Simulation summary

The reaction Si-Si + HBr → Si-Br + H-Si of one molecule with one Si-Si bond in hydrogenated amorphous silicon, with 10% H (modelled as H12Si108) (at the bond with the lowest transition state found) was studied in rev-vdW-DF2 on r2SCAN+rVV10 geometries (remark: barely checked against measurements; a learned potential made the glass; probably about 0.2 eV too low, to judge by coupled cluster on molecules; the molecule may have easier ways to react; the attacked bond doesn't fully break), where its reaction barrier measured from the molecule's most stable state beside the bond equals 0.23 eV. Within PBEsol, the band of the symmetric Si-C stretch of CH3 bonded to Si (one mode per cell) at the reacting site after the step SiMe3(NMe2) → SiMe3* + NMe2* on Ru(0001) + 1/4 ML O (hcp hollows, 2×2) (simulation cell of 1.0 nm²) (remark: such values missed their lab check in r2SCAN+rVV10; the product may have lower forms) is found to have a harmonic vibrational frequency of 614 cm^-1. Within rev-vdW-DF2, C diffusion into the Mo(111) surface (1.9 C atoms/nm², from the lowest-energy site within 2.15 Å below the surface to the lowest-energy site at a depth of 2.15–4.3 Å) (remark: this method missed its lab check) is found to have an overall ΔE‡ (no ZPE correction) of 1.75 eV, a zero-point vibrational energy (ZPVE) correction to the barrier height of -0.03 eV and a pre-exp. factor (300 °C) of 8e+12 s⁻¹. Within r2SCAN on r2SCAN+rVV10 geometries, a surface Hf atom (bonded to 5 O and N, and to O of the adsorbate; 1.2 Å below the adsorbate-free surface's top heavy atom) beside reacted hexafluoroacetylacetone (enol) (split into C5HF6O2 (on Hf) and H (on O)) on aminated (001) surface of monoclinic HfO$_2$ with 3.8 bridging NH$_2$ and 3.8 bridging OH groups per nm² (surface coverage 0.95 nm⁻²) (remark: the surface is metastable, as it has a lower form; other products may be lower) is found to have a net Bader charge of the hafnium atom in the ground state of 2.65 e and a Bader charge on Hf in the core-hole state, including the charge of the hole of 2.79 e. Within r²SCAN, an In atom (bonded to 5 O; 3.21 Å from the defect) at an O vacancy holding two H (charge +2; as one H on metal and a hydroxyl; the missing O was bonded to 1 In and 2 Ga; nearest metals Ga at 1.8 Å, Ga at 2.0 Å, In at 2.6 Å, In at 3.3 Å and In at 3.3 Å) in In-Ga-O in the amorphous phase (In:Ga at. ratio 2:1) (remark: not checked against measurements; a learned potential made the glass; includes a lasting rearrangement of the glass; without the cell's charged background, about 0.2 eV higher per unit of positive charge; with the core hole its sign may differ) is found to have an initial-state In 1s core-level shift (CLS) from the mean In binding energy in the defect-free film of 0.16 eV and an In 1s binding energy shift in the initial-state approximation, relative to the same atom without the defect of 0.25 eV. Within rev-vdW-DF2//r2SCAN+rVV10, the reaction Al(SCH3)2* + F* + CH3SH(g) → Al(SCH3)3* + HF(g) at a top Al atom (originally bonded to 3 F and 3 O) on fluorinated α-Al$_2$O$_3$(0001) with 10.2×10¹⁴ F/cm² (1.37 nm² cell of a rebuilt version of the surface) (remark: not checked against measurements; a state may be metastable; the surface has many rebuilt forms, and lower ones may exist) is found to have a reaction energy ΔE for taking up the ligand of 0.59 eV. Within r2SCAN+rVV10//rev-vdW-DF2, the reaction cyclo[CH(Si)CHCHCHCH]* → (Cp)* + Si* on Ni/Si-terminated NiSi(010) (axes b < a < c) (remark: the same calculation in rev-vdW-DF2 missed its lab check) is found to have an E$_{TS}$ − E$_{IS}$, with the adsorbed reactant as initial state of 0.60 eV. the aqueous Ga(OH)$_2$(H$_2$O)-PH$_2$ + HF reaction (Ga–P cleavage, GaP cluster model) (+1 explicit H₂O, etchant 1 mol/L, metal coordinates the incoming group first) was studied in ωB97M-V/C-PCM//B3LYP-D4 (remark: this method missed its lab check; includes the metal's uptake of water; the metal may hold too few waters), where its G(INT2) − G(separated reactants) at 25 °C (bond intact, new non-aqua ligand on the metal) equals -22.1 kJ mol⁻¹ and its relative Gibbs energy of the post-reaction complex (25 °C, separated reactants as zero) equals -22.5 kJ mol⁻¹. Within r²SCAN, Ge solute at a Σ17 [001](410) symmetric tilt GB in fcc Cu (areal solute density 1/0.79 nm⁻²) (remark: this method missed its lab check) is found to have a segregation energy at the most stable site, relative to a substitutional site in bulk Cu (negative = favorable segregation) of -0.38 eV. Within ωB97M-V//ωB97X-D3(BJ), the gas-phase ligand exchange CpNi(allyl) + SiCl(CH$_3$)$_3$ → CpNiCl + Si(CH$_2$CHCH$_2$)(CH$_3$)$_3$ (remark: not checked against measurements) is found to have a Δ‡H at 298 K (triplet PES, referenced to separated reactants) of 142.4 kJ mol⁻¹. a Pca2_1 Hf$_{0.5}$Zr$_{0.5}$O$_2$(001) ferroelectric capacitor with Si-terminated CoSi$_2$(001) electrodes under short-circuit boundary conditions (8 cation planes thick, ordered alloy, fluorite-type CoSi2 strained to fit the film, abrupt single-domain model, polarization counted from cubic fluorite, with 1/2 O removed and 1/2 N added for each outermost cation at its top interface, polarized away from the top interface) was studied in LDA on r2SCAN+rVV10 geometries (remark: not checked against measurements; the electrode is strained by up to 5.1%), where its out-of-plane electric field E$_z$ inside the film (negative if antiparallel to P) equals 0.1 MV/cm. An In atom (in C2H6In; bonded to 2 C, and to O and F of the surface) of reacted InMe3 (split into C2H6In (on F and O) and CH3 (on Zn)) on fluorinated w-ZnO(10$\bar{1}$0), 11.9 F nm⁻² (surface coverage 0.75 nm⁻²) was studied in r2SCAN ΔSCF on r2SCAN+rVV10 geometries (remark: not checked against measurements; the surface is metastable, as it has a lower form; other products may be lower), where its In 3d5/2 CLS w.r.t. In bound to 3 C in gaseous Me3In equals 0.82 eV, its In 3d5/2 ΔBE (initial state) relative to In bonded to 3 C in gaseous trimethylindium (TMIn) equals 1.90 eV and its final-state part of the In 3d5/2 CLS vs. In bonded to 3 C in gas-phase trimethylindium equals -1.08 eV. Within r2SCAN on r2SCAN+rVV10 geometries, an F atom (in F4W; bonded to W, and to Co of the surface; one of 2 alike) of the adsorbed product of the step WF5* → WF4* + F* (earlier: WF6 dissociates at its bond to F) on bare Co(0001) surface (surface coverage 1.19 nm⁻²) (remark: the product may have lower forms) is found to have a net Bader charge of the fluorine atom in the ground state of -0.66 e, a Bader charge on F in the core-hole state, including the charge of the hole of -0.02 e and a core-hole-induced increase in the adsorbate's Bader electron count (overestimates CT) of 0.74. Within r²SCAN, a zinc substitutional on iridium in iridium monosilicide [Pnma] is found to have a q$_{Bader}$(Zn) of 0.47 e, a local magnetic moment on Zn of 0 μ_B, a relaxation volume ΔV$_{rel}$ of 2.4 Å^3, a nearest Zn–Si separation of 2.47 Å and a nearest Zn–Ir separation of 2.68 Å. the surface dissociation step SiCl$_3$I* + * → SiCl$_3$* + I* on Co/Si-terminated CoSi$_2$(110) was studied in RPBE//rev-vdW-DF2 (remark: not checked against measurements), where its ΔE of reaction with adsorbates at infinite separation equals -0.85 eV. A Cl atom (in Cl3Ti; bonded to Ti; Cl-Ti 2.17 Å) of the adsorbed product of the step TiCl4 → TiCl3* + Cl* on bare Ge(100) in the p(2×2) buckled-dimer reconstruction (surface coverage 0.78 nm⁻²) was studied in r2SCAN+rVV10 (remark: the product may have lower forms), where its height above the topmost non-hydrogen atom of the adsorbate-free surface equals 3.0 Å. Vanadium interstitial migration in ruthenium monosilicide [Pm$\bar{3}$m] was studied in r²SCAN (remark: not checked against measurements), where its energy of the true interstitial relative to the lowest-energy configuration, in which it occupies a host site equals 0.41 eV. An In atom (bonded to 5 O; 3.73 Å from the defect) at an O vacancy (charge 0; the missing O was bonded to 1 In and 2 Ga; nearest metals In at 1.3 Å, Ga at 1.6 Å, In at 3.5 Å, Ga at 3.5 Å and Ga at 3.5 Å) in amorphous In-Ga oxide (In:Ga = 1:1) was studied in r²SCAN (remark: such values missed their lab check, which had only other elements; a learned potential made the glass; includes a lasting rearrangement of the glass; the sign means little, as η is near 1), where its ¹¹⁵In quadrupolar coupling constant C_Q equals 94 MHz and its EFG asymmetry parameter η equals 1. Within r²SCAN, Ge (Fd-3m) with Zn on 0.781% of the Ge sites (3.4×10²⁰ cm⁻³) (periodic array of neutral dopants, at the undoped r2SCAN lattice, no spin-orbit coupling, conduction band edge taken at L) (remark: the same calculation in HSE06 missed its lab check; the band edge that is followed isn't the host's outermost in this method) is found to have a calculated bandgap shift of the undoped host with the same number of holes and a uniform compensating background of 0.008 eV. Within HISS, an interstitial O$_2$ in amorphous InGaZnO_x (In:Ga:Zn = 3:1:1) (remark: a learned potential made the glass; not checked against measurements, and a related check on crystals missed) is found to have a site-to-site standard deviation of the effective correlation energy U at void-adjacent sites of 0.45 eV. Within harmonic transition-state theory on r2SCAN+rVV10//rev-vdW-DF2, SiH$_2$Cl$_2$(ads) → SiHCl$_2$(ads) + H(ads) on Si-terminated NbSi$_2$(10$\bar{1}$2), CH$_3$O-precovered at 7.8 nm⁻² (A = 1.53 nm²) (remark: the same calculation in rev-vdW-DF2 missed its lab check on clean surfaces' barriers; the saddle has no imaginary mode on a rigid slab; the surface itself rearranges; the layer rearranges into a higher form than its reference, and a lower one may exist) is found to have a log10 of the reactive sticking coefficient at 300 °C, neglecting site blocking by the layer of -15.8. The bound C–vacancy pair, with the vacancy on the N site, in Ta$_4$N$_3$ [I4/mmm] (most stable of the inequivalent N sites, C next to 6 Ta, N vacancy formation counted, C source CH$_4$ → H$_2$, removed N referenced to pure N) was studied in PBEsol on rescaled r2SCAN geometries (remark: not checked against measurements), where its dissolution energy neglecting zero-point vibrations equals 2.21 eV and its solution energy including r2SCAN zero-point energy equals 1.69 eV. An O atom (of a hydroxyl; neighbours Zn at 2.00 Å (which has 4 O), In at 2.26 Å (5 O), In at 2.34 Å (6 O); H at 0.980 Å; 0.98 Å from the defect) at interstitial H (charge -1; as a hydroxyl; nearest metals In at 2.4 Å, Zn at 2.4 Å, In at 2.5 Å, Ga at 2.6 Å and In at 3.1 Å) in amorphous In-Ga-Zn-O (In:Ga:Zn = 3:2:1) was studied in r2SCAN ΔSCF (remark: a learned potential made the glass; metals trap two of the electrons, and in HSE06 such forms are almost never as stable as charge +1; without the cell's charged background, about 0.2 eV higher per unit of positive charge), where its O 1s chemical shift in binding energy, referenced to the average of all O sites in the defect-free film equals 1.13 eV. A Ga atom (bonded to 4 O; 3.81 Å from the defect) at interstitial H (charge -1; as a hydroxyl; nearest metals Ga at 2.5 Å, Zn at 2.7 Å, Ga at 2.8 Å, Zn at 2.9 Å and In at 2.9 Å) in amorphous In-Ga-Zn oxide (In:Ga:Zn = 1:3:6) was studied in LAK on r2SCAN geometries (remark: such values missed their lab check; a learned potential made the glass; metals trap two of the electrons, and in HSE06 such forms are almost never as stable as charge +1; includes a lasting rearrangement of the glass), where its nuclear quadrupole coupling constant C_Q of ⁷¹Ga equals 12.2 MHz. The ligand transfer F* + SiCl4 → Cl* + SiFCl3, which hands Cl to a top Ga atom (originally bonded to 5 F; already with 2 Cl in place of as many F) on GaF$_3$(01$\bar{1}$2) surface at its five-coordinated site (cell area 2.01 nm²) was studied in rev-vdW-DF2//r2SCAN+rVV10 (remark: not checked against measurements; other bonds change too), where its energy change from the separated reactants to the products as adsorbed, desorption not included equals -0.77 eV. An O atom (in C3H10NOSn; bonded to H and Sn, and to Ga of the surface) of the adsorbed product of the step O-SnMe(NMe2)2* + H2O → O-SnMe(NMe2)(OH)* + HNMe2 (earlier: SnMe(NMe2)3 binds at O-H and loses NMe2 as HNMe2) on amorphous InGaZnO$_4$ with 6.9 OH groups/nm² (surface coverage 0.86 nm⁻²) was studied in PBEsol ΔSCF on r2SCAN+rVV10 geometries (remark: its lab check passed, but had no case like this; one small patch, and a learned potential made the glass; the surface is metastable, as it has a lower form; the product may have lower forms), where its O 1s binding energy (referenced to the vacuum level of the adsorbate-free surface, calibrated to one measured line) equals 536.34 eV and its O 1s BE shift from the substrate signal equals 1.70 eV. O$_2$ on EtCp-precovered Ir(211) (1.6 EtCp/nm²) (A = 1.82 nm²) was studied in rev-vdW-DF2 (remark: this method missed its lab check on clean surfaces; an adsorbed state may be short-lived; only a state on top of the layer, and a chemisorbed one may have been missed; it may split as it lands), where its chemisorption or physisorption energy (negative if bound) equals -0.21 eV. the homogeneous gas-phase protolytic reaction between Al(CH$_3$)$_2$Cl and CH$_3$SH producing Al(CH$_3$S)(CH$_3$)Cl and CH$_4$ was studied in transition-state theory with Eckart tunneling on ωB97M-V//ωB97X-D3(BJ) (remark: this method missed its lab check on rates), where its base-10 logarithm of the high-pressure-limit probability of reaction per collision at 100 °C equals -8.8, its base-10 logarithm of the high-pressure-limit probability of reaction per collision at 200 °C equals -8.1, its base-10 logarithm of the high-pressure-limit probability of reaction per collision at 300 °C equals -7.6 and its base-10 logarithm of the high-pressure-limit probability of reaction per collision at 400 °C equals -7.3. a shorted capacitor of polar (Pca21) Hf0.5Zr0.5O2 (001) between O-ended RuO2(100) electrodes (8 cation planes thick, ordered alloy, rutile RuO2 strained to fit the film, abrupt single-domain model, polarization counted from cubic fluorite, with 1/2 O added and 1/2 H added for each outermost cation at its top interface, at the top electrode) was studied in PBEsol on r2SCAN+rVV10 geometries (remark: the same calculation in r2SCAN+rVV10 missed its lab check; sensitive to spin; includes any change in the interface's bonding), where its switching-induced shift of the electron injection barrier (P away from minus toward the electrode) equals -0.02 eV. Interstitial K at the full screw dislocation core in elemental silicon [Fd$\bar{3}$m] (Burgers vector 1/2⟨110⟩, line along ⟨110⟩, core structure: glide set, reconstructed with a double period, one defect per 15.4 Å of line) was studied in r²SCAN (remark: this method missed its lab check; the core shifts or is rebuilt, so it depends on the defects' spacing), where its binding energy to the dislocation (positive = attractive) at a Fermi level 0.21 eV above the VBM equals 4.93 eV and its binding energy to the dislocation (positive = attractive) at a Fermi level 0.57 eV above the VBM equals 4.92 eV. Within ωB97M-V/SMD//B3LYP-D4, HF$_2$⁻-mediated Ge–O bond scission in the GeO$_2$ model cluster Ge(OH)$_3$-OGe(OH)$_3$ in water (no further explicit waters, etchant at 1 mol/L, associative path) (remark: this method missed its lab check; the change with temperature is unreliable; the vibrations don't confirm a saddle; with so few waters the barrier may be far off) is found to have a ΔG‡(80 °C, largest rise from reactants or any earlier minimum) of 33.0 kJ mol⁻¹ and a log10 of the Eyring rate constant per bond (s⁻¹) at 80 °C and 1 M etchant of 8.0. Ga on Al's site next to interstitial H in wurtzite AlN [P63mc] (charge -1, Cs symmetry, local vibrational mode: the 2nd highest of 3) was studied in r²SCAN, where its harmonic frequency equals 1700 cm^-1 and its ω$_{harm}$ (defect H → D) equals 1222 cm^-1.